Computed values

Crystal, Symmetry, Case, Theory, Remark, Result
CsRbPtC2, P3m1, -, HSE06, -, lattice constant a 5.585 Å; lattice constant c 5.221 Å; density 5.151 g/cm³; mean distance to the nearest neighbour 2.208 Å; shortest distance between two atoms 1.260 Å
ordered Ta0.5Nb0.5C, "P-3m1, No. 164", "substitutional Cl impurity at the C site (ClC) (next to 4 Nb and 1 Ta), 1 out of 16", r²SCAN, -, lattice constant a 3.746 Å; lattice constant c 8.945 Å; mean distance from the doped site to its 5 nearest neighbours 2.553 Å; change in volume per atom 3.583 %
Ge3MoNb4, "C2/c, No. 15", -, r²SCAN, -, lattice constant a 11.33 Å; lattice constant b 10.12 Å; lattice constant c 5.097 Å
Ag2BaS3SeSi, "Cm, No. 8", -, r²SCAN, -, lattice constant a 8.162 Å; lattice constant b 9.602 Å; lattice constant c 6.309 Å
Ge4Si11C, Pm, "Mg substituting for Si (site 9 of 11), 1 in 22", r²SCAN, "doubtful: the cell, or its vacuum, may be too small for this result", lattice constant a 6.570 Å; lattice constant b 3.773 Å; lattice constant c 12.74 Å; mean distance from the doped site to its 4 nearest neighbours 2.647 Å; change in volume per atom 0.355 %
La3Li2Sr, "P4/mmm, No. 123", -, r²SCAN, -, lattice constant a 3.930 Å; lattice constant c 13.63 Å; density 4.086 g/cm³; mean distance to the nearest neighbour 3.447 Å; mean distance from Li to its 13 nearest neighbours 3.567 Å
YFe2Ge2, I4/mmm, "As substituting for Ge, 10% As", PBEsol, -, lattice constant a 3.961 Å; lattice constant c 9.843 Å; mean distance from the doped site to its 5 nearest neighbours 2.341 Å; change in volume per atom -0.164 %
Al2Mg3Pd4, "P-3m1, No. 164", -, r²SCAN, -, lattice constant a 4.370 Å; lattice constant c 8.376 Å; density 6.623 g/cm³; mean distance to the nearest neighbour 2.661 Å; shortest distance between two atoms 2.648 Å
CdCsGdSe3, "Cmcm, No. 63", "substitutional Ga impurity at the Cd site (GaCd), 1 out of 6", PBEsol, -, lattice constant a 4.254 Å; lattice constant b 15.87 Å; lattice constant c 11.07 Å; mean distance from the doped site to its 4 nearest neighbours 2.432 Å; change in volume per atom 0.494 %
Mo3Zn, "Pm-3n, No. 223", -, r²SCAN, -, lattice constant a 4.930 Å
B2 RuV, -, "substitutional Mg impurity at the vanadium site (Mg_V), 1 out of 16", r²SCAN, -, lattice constant a 2.990 Å; mean distance from the doped site to its 8 nearest neighbours 2.638 Å; change in volume per atom 0.392 %
InNi3, "P6_3/mmc, No. 194", "substitutional Pt impurity at the Ni site (PtNi), 1 out of 18", r²SCAN, -, lattice constant a 5.323 Å; lattice constant c 4.212 Å; mean distance from the doped site to its 12 nearest neighbours 2.663 Å; change in volume per atom 1.935 %
CaSiZn, "P6_3/mmc, No. 194", -, r²SCAN, -, lattice constant a 4.195 Å; lattice constant c 8.284 Å; density 3.513 g/cm³; mean distance to the nearest neighbour 2.677 Å; shortest distance between two atoms 2.422 Å
GdPd2Si2, "Fmmm, No. 69", -, PBEsol, -, lattice constant a 5.813 Å; lattice constant b 5.824 Å; lattice constant c 9.921 Å; density 8.429 g/cm³; mean distance to the nearest neighbour 2.534 Å; mean distance from Si to its 5 nearest neighbours 2.419 Å
Ga2S2Te, "I4_1md, No. 109", "substitutional Pd impurity at the Ga site (PdGa), 1 out of 12", r²SCAN, -, lattice constant a 7.185 Å; lattice constant c 10.16 Å; mean distance from the doped site to its 4 nearest neighbours 2.431 Å; change in volume per atom 0.618 %
Mo3V4, "R-3m, No. 166", -, r²SCAN, -, lattice constant a 4.288 Å; lattice constant c 18.68 Å
Ag2NaPS4, "I-42m, No. 121", -, r²SCAN, -, lattice constant a 6.133 Å; lattice constant c 9.549 Å
ZrNi2Ge3, I4/mmm, "Sn substituting for Ge (7-fold site), 1 in 12", r²SCAN, -, lattice constant a 3.955 Å; lattice constant c 23.99 Å; mean distance from the doped site to its 7 nearest neighbours 2.670 Å; change in volume per atom 2.270 %
AuZnZr2, "P4/mmm, No. 123", -, r²SCAN, -, lattice constant a 3.131 Å; lattice constant c 7.748 Å; density 9.721 g/cm³; mean distance to the nearest neighbour 2.922 Å; shortest distance between two atoms 2.901 Å
HfO3Sr, "Pnma, No. 62", "substitutional Ti impurity at the Sr site (TiSr), 1 out of 8", HSE06, -, lattice constant a 5.750 Å; lattice constant b 8.161 Å; lattice constant c 5.726 Å; mean distance from the doped site to its 8 nearest neighbours 2.649 Å; change in volume per atom -1.577 %
ordered Sc0.8Al0.2N, "I4/m, No. 87", "substitutional Cd impurity at the Sc site (CdSc), 1 out of 12", r²SCAN, -, lattice constant a 7.013 Å; lattice constant c 4.474 Å; mean distance from the doped site to its 6 nearest neighbours 2.346 Å; change in volume per atom 1.028 %
Br3KSr, "Cmcm, No. 63", -, HSE06, -, lattice constant a 4.464 Å; lattice constant b 14.66 Å; lattice constant c 11.13 Å
GeN2Zn, "R3m, No. 160", -, r²SCAN, -, lattice constant a 3.184 Å; lattice constant c 15.82 Å
Ga8S4Se3Te, "Pm, No. 6", "substitutional Br impurity at the S site (BrS) (site 1 of 4), 1 out of 8", r²SCAN+D3(BJ), -, lattice constant a 6.457 Å; lattice constant b 3.737 Å; lattice constant c 15.95 Å; mean distance from the doped site to its 3 nearest neighbours 2.732 Å; change in volume per atom 1.317 %